Computed values

ordered InP₀.₅Sb₀.₅ (No. 115) | r²SCAN | elastic constant C44 33.28 GPa | Poisson's ratio (Hill average) 0.287 | Vickers hardness (empirical estimate) 3.992 GPa | longitudinal speed of sound in a polycrystal 4.107 km/s | transverse speed of sound in a polycrystal 2.244 km/s | elastic Debye temperature 239.1 K
Al₆CoCu₂ (No. 164) | PET-OMat-S (machine-learned potential) | elastic constant C44 40.32 GPa | Poisson's ratio (Hill average) 0.321 | longitudinal speed of sound in a polycrystal 6.088 km/s | transverse speed of sound in a polycrystal 3.127 km/s | elastic Debye temperature 415.8 K
Cd₆S₅Se (No. 156) | PET-MAD-S 1.6+D3(BJ) (machine-learned potential) | elastic constant C44 11.75 GPa | Poisson's ratio (Hill average) 0.392 | longitudinal speed of sound in a polycrystal 3.991 km/s | transverse speed of sound in a polycrystal 1.681 km/s | elastic Debye temperature 192.3 K
β-N₄Sn₃ (No. 176) | PET-OMat-S (machine-learned potential) | elastic constant C44 19.12 GPa